According to r2SCAN meta-GGA, a Ni2Pd4CuAg(104) slab (P4/mmm, #123) has a specific surface energy of 1.4 J/m2.
At the r2SCAN meta-GGA level, ScTi4N5 (C2/m, #12) shows a magnetic moment of 0.0 μB per atom.
According to r2SCAN+U, CaZn3Fe8O16 (I-42d, #122) has a largest atom-resolved magnetic moment of 3.99 Bohr magnetons, a magnetic polarization J of 0.00 T and an energy of the lowest non-ferromagnetic order relative to the ferromagnetic state of -12 meV per magnetic atom.
According to r2SCAN+rVV10, Ge2Si3Se5 (Immm, #71) has an E_form of -0.1 eV atom⁻¹.
At the r2SCAN meta-GGA level, V2Mn3 (C2/m, #12) shows an E_form of -0.1 eV atom⁻¹.
According to r2SCAN meta-GGA, WReFeB6 (Pnma) has a spin-spiral stabilization energy relative to the most stable collinear configuration of 0.0 meV per magnetic atom, a spin-spiral rotation angle per unit length of 0 ° per nm and a deviation from collinearity of the nearest mutually rotated spins in the spin spiral of 0.00 degrees.
At the HSE06 hybrid DFT level, CaY2Po4 (P2/m, #10) shows a calculated energy gap of 0.9 eV.
At the r2SCAN meta-GGA level, the (031) surface of FeNi2Ge3 (Pnma) shows a WF of 4.7 eV.
At the PBEsol+DMFT at 600 K with a fixed double counting level, V2Mn (I4/mmm, #139) (double counting: fixed, bands: pbesol, kelvin: 600) shows a magnetic-ion contribution to the states at the poorer edge of the DMFT gap (0 if there is no gap or a wide band sets it) of 0.00 % and a site-averaged persistent magnetic moment μ_Mn in DMFT of 0.07 Bohr magnetons.
According to r2SCAN+rVV10, La2SbO5 (P21, #4) has a magnetic moment of 0.0 μB per atom.
At the r2SCAN meta-GGA level, Y2Pt3Ge3 (Im-3m, #229) shows a magnetic moment of 0.0 μB per atom.
At the r2SCAN+rVV10 level, Ga3P4 (Cm) shows a cell volume per atom of 20 A^3/atom.
According to HSE06 with spin-orbit coupling, LiTl2CuSiTe4 (Ima2, #46) has a minimum direct gap minus fundamental gap from HSE06 with spin-orbit coupling of 0.36 eV and a HSE06 band gap reduction due to spin-orbit coupling of 0.17 eV.
According to r2SCAN meta-GGA, Ba4MnFeNbSbO12 (P42mc) has a bulk modulus of 143 GPa.
According to r2SCAN meta-GGA, Y2InGe2 (P4/mbm) has an E_form of -0.8 eV atom⁻¹.
According to r2SCAN+rVV10, TaPtTe3 (R-3m, #166) has a calculated energy gap of 0.0 eV.